First-principles data

compound  space group  theory  remark  result
rhombohedral ScInN2  R-3m, no. 166  PET-OMAD-S+D3(BJ) (machine-learned potential)  -  bulk elastic modulus 198 GPa
hexagonal Ag6CS  P-6m2, no. 187  RPBE  doubtful: it includes the strain energy of another functional's geometry  E_f 0.7 eV/atom
SiGe  P63/mmc  PBEsol  -  E_f 0.3 eV/atom
Bi3Fe3S8  R-3m  MACE-MPA-0 (machine-learned potential)  -  E_f -0.2 eV/atom